{"formula": "KGeBiI6", "sg": "P312", "xc": "PBEsol", "shear modulus (Hill average) [GPa]": 4.00, "Young's modulus (Hill average) [GPa]": 10.69, "elastic constant C11 [GPa]": 22.24, "elastic constant C12 [GPa]": 12.49, "elastic constant C13 [GPa]": 7.57}
{"formula": "TiPdAu", "sg": "I4mm", "xc": "SOGGA", "energy of formation [eV per atom]": -0.62}
{"formula": "MgAg2MnO4", "sg": "P2/m", "xc": "N12", "largest spin moment on one atom [μB]": 2.658}
{"formula": "MgZnS2", "sg": "P-4m2", "case": "(001) plane strained biaxially by +0.75%", "xc": "evGW0@PBEsol", "theoretical smallest direct gap [eV]": 4.182}